| formula | space group | system | functional | remark | result |
|---|---|---|---|---|---|
| hafnon (hafnium silicate) | - | Ta substituting for Si ($\mathrm{Ta_{Si}}$) | r²SCAN | - | nearest-neighbour Ta–O distance, charge state -4 1.96 Å; displacement of Ta from the lattice site in charge state -4 0.46 Å; nearest-neighbour Ta–O distance, charge state -5 2.00 Å; displacement of Ta from the lattice site in charge state -5 0.50 Å |
| ordered Mg$_{0.5}$Zn$_{0.5}$O | Pmc2$_{1}$ | Ta substituting for Mg ($\mathrm{Ta_{Mg}}$), ordered phase of the alloy | DD-RSH-CAM | this charge state isn't settled | nearest-neighbour Ta–O distance, charge state +3 1.85 Å; displacement of Ta from the lattice site in charge state +3 0.06 Å; nearest-neighbour Ta–O distance, charge state +2 1.92 Å; displacement of Ta from the lattice site in charge state +2 0.14 Å |
| wurtzite BeO | P63mc | interstitial Ta | r²SCAN | this charge state isn't settled | nearest-neighbour Ta–O distance, charge state +5 1.87 Å; nearest-neighbour Ta–O distance, charge state 0 2.01 Å; nearest-neighbour Ta–O distance, charge state -1 1.85 Å; nearest-neighbour Ta–O distance, charge state -2 1.97 Å; nearest-neighbour Ta–O distance, charge state -3 2.09 Å; nearest-neighbour Ta–Be distance, charge state -5 1.93 Å |